Calculated properties

Compound & Space group & Case & Theory & Remark & Result \\
\hline
ZrPd2Au & Pmmn & - & DFT-r2SCAN & - & field gradient Vzz (Au) 25.6 ×10²¹ V/m²; field gradient's asymmetry (Au) 0.34; quadrupole coupling size (Au) 339 MHz; highest NQR line (Au) 173 MHz \\
FeVMoO7 & No. 2 & for T = 300 K & r2SCAN+U & - & median free path (heat carriers) 3.2 nm; median lifetime (heat carriers) 1.7 ps \\
RbOsV2O8 & P-1 & - & DFT-r2SCAN & - & electrons per atom (filled shells, O 2p) 4.8; band centre from the valence band top (filled shells, O 2p) -3.45 eV \\
Sr2Ca & No. 164 & - & DFT-r2SCAN & - & cohesive energy 1.90 eV/atom; states at Fermi level 0.42 per eV per atom; unenhanced Sommerfeld coefficient 2.94 mJ/(mol K²); density 2.28 g/cm³ \\
DyVO3 & No. 14 & - & r2SCAN+U & - & elastic constant (C11) 337 GPa; elastic constant (C12) 118 GPa; elastic constant (C13) 141 GPa; elastic constant (C22) 301 GPa; elastic constant (C23) 168 GPa; elastic constant (C33) 346 GPa \\
Ca4AuZn3 & No. 25 & Au-197 Moessbauer spectrometry & DFT-r2SCAN & - & quadrupole splitting (Au) 1.90 mm/s; field gradient Vzz (Au) 15.9 ×10²¹ V/m²; field gradient's asymmetry (Au) 0.89 \\
Sc5Ru4Ir & No. 123 & - & DFT-r2SCAN & - & field gradient Vzz (Ir) -1.96 ×10²¹ V/m²; field gradient's asymmetry (Ir) 0.00; quadrupole coupling size (Ir) 38.7 MHz; highest NQR line (Ir) 19.3 MHz \\
CoOs(NH3)6(SCN)6 & No. 2 & Os-189 Moessbauer spectrometry & r2SCAN+rVV10 & - & quadrupole coupling (Os) 18.61 mm/s; field gradient Vzz (Os) 26.1 ×10²¹ V/m²; field gradient's asymmetry (Os) 0.71 \\
Ba8Pt3S & No. 166 & - & r2SCAN+rVV10 & - & states at the Fermi level per eV per atom of its element (Ba 5d) 0.64; states at the Fermi level per eV per atom of its element (Pt 5d) 0.041; states at the Fermi level per eV per atom of its element (S 3p) 0.099 \\
HfSe3 on BiOBr & - & - & HSE06 with a spin-orbit shift & - & calculated lower sheet's gap 3.008 eV; calculated upper sheet's gap 1.053 eV \\
Cu2GeO3 & Cc & holes & HSE06+SOC & - & Seebeck coefficient at 900 K (doping 1e+18 per cm³) 797 μV/K; Seebeck coefficient at 900 K (doping 1e+19 per cm³) 605 μV/K; Seebeck coefficient at 900 K (doping 1e+20 per cm³) 407 μV/K; Seebeck coefficient at 900 K (doping 1e+21 per cm³) 211 μV/K \\
LaIrAl & No. 57 & Ir-193 Moessbauer spectrometry & DFT-r2SCAN & - & quadrupole splitting (Ir) 4.33 mm/s; field gradient Vzz (Ir) 26.8 ×10²¹ V/m²; field gradient's asymmetry (Ir) 0.55 \\
PrIrIn5 & No. 123 & - & DFT-r2SCAN & - & field gradient Vzz (Ir) 2.50 ×10²¹ V/m²; field gradient's asymmetry (Ir) 0.00; quadrupole coupling size (Ir) 49.2 MHz; highest NQR line (Ir) 24.6 MHz \\
Cu3MnSe4 & No. 121 & - & DFT-r2SCAN & - & rms displacement along one axis at 298 K (Cu) 0.146 Å; rms displacement along one axis at 298 K (Mn) 0.136 Å; rms displacement along one axis at 298 K (Se) 0.132 Å \\
La2HfIr4Ge3 & No. 115 & - & DFT-r2SCAN & - & quadrupole coupling size (Hf) 685 MHz; highest NQR line (Hf) 147 MHz \\
Sr3BN3 & No. 123 & - & HSE06+SOC & - & undoped carriers of each sign (600 K) 1.7e+14 per cm³ \\
BaSrO2 & R-3m & La on Ba's site, in the growth that favours it most & r2SCAN with HSE06 band edges & further charges may be stable & formation energy with Fermi level at valence band top (charge +1) -3.66 eV; formation energy with Fermi level at valence band top (charge 0) 0.33 eV \\
Rb3IrF8 & No. 186 & - & DFT-r2SCAN & - & field gradient Vzz (Ir) 43.1 ×10²¹ V/m²; field gradient's asymmetry (Ir) 0.00 \\
AgCrIrO6 & No. 163 & - & DFT-r2SCAN & - & field gradient's asymmetry (Ag) 0.43; field gradient's asymmetry (Cr) 0.34 \\
Ta2V3Ir & No. 194 & Ir-193 Moessbauer spectrometry & DFT-r2SCAN & - & quadrupole splitting (Ir) -2.24 mm/s; field gradient Vzz (Ir) -14.5 ×10²¹ V/m²; field gradient's asymmetry (Ir) 0.00 \\
La2IrPdAg & P4/nmm & - & DFT-r2SCAN & - & field gradient Vzz (Ir) 9.49 ×10²¹ V/m²; field gradient's asymmetry (Ir) 0.00; quadrupole coupling size (Ir) 187 MHz; highest NQR line (Ir) 93.6 MHz \\
ordered Hf0.5Zr1.5C & No. 164 & - & DFT-r2SCAN & - & field gradient Vzz (Hf) 1.76 ×10²¹ V/m²; quadrupole coupling size (Hf) 144 MHz; highest NQR line (Hf) 30.8 MHz; field gradient Vzz (Zr) 1.48 ×10²¹ V/m²; field gradient's asymmetry (Zr) 0.65; quadrupole coupling size (Zr) 6.31 MHz \\
CaSn2F6 & No. 2 & O on the F site (O_F), Wyckoff 2i, x = 0.41, y = 0.94, z = 0.11, growth conditions giving the defect its lowest formation energy & r2SCAN+rVV10 with HSE06 band edges & - & formation energy with Fermi level at valence band top (charge +2) -0.47 eV \\
BaLa2Rh & No. 160 & - & DFT-r2SCAN & - & states at the Fermi level 0.75 per eV per atom \\
BiAsSe3 & No. 11 & - & HSE06+SOC & - & undoped carriers of each sign (300 K) 4.3e+13 per cm³ \\
YPt3(110) deposited on InSb(110) & - & - & r2SCAN+rVV10 with HSE06 band edges & this method failed a lab check: a barrier's change between two metals on one substrate & electron barrier -0.05 eV; hole barrier 0.11 eV \\
Sc4CN & No. 12 & - & DFT-r2SCAN & - & states at the Fermi level 0.47 per eV per atom \\
C5N2S3Cl3 & No. 14 & - & r2SCAN+rVV10 & - & energy above hull 261 meV/atom; cohesive energy 4.59 eV/atom; density 2.17 g/cm³ \\
amorphous Fe66Si18B16 & - & - & DFT-r2SCAN & a learned potential made the glass & Young's modulus 160.653 GPa \\
Sc2PdAl3 & P63/mmc & - & DFT-r2SCAN & - & Curie temperature 143 K \\
tetragonal Cu3AsS4 & - & antisite S on the As sublattice (S_As) & DFT-HSE06 & further charges may be stable & transition level above valence band (0/-1) 0.51 eV; transition level below conduction band (0/-1) 0.21 eV \\
PdS2/SnSe2 vdW heterojunction & - & - & r2SCAN+rVV10 & - & interface dipole -0.051 eV \\